Calculated properties

formula  space group  case  theory  average isomer shift relative to NpAl$_2$ [mm/s]
K$_4$YNp$_3$O$_{12}$  C2/m, #12  Np-237 Mossbauer data  r2SCAN  -53
Cs2Np2(PO4)F7  P21/c  237Np Mössbauer spectrum  r2SCAN  -5